DFT results

According to r2SCAN, Ra3Si2B6O16 (space group P-1) has a ΔE_f of -2.93 eV per atom.

At the r²SCAN+rVV10 level, barium palladium thorium telluride (BaPdThTe3) (space group Cmcm) shows a ΔE_f of -1.49 eV per atom.

At the r2SCAN level, Nd3O3(PO4) (space group C2/m) shows a ΔE_f of -3.44 eV per atom.

At the r2SCAN level, intermetallic CaInGa (space group C2/m) shows a ΔE_f of -0.54 eV per atom.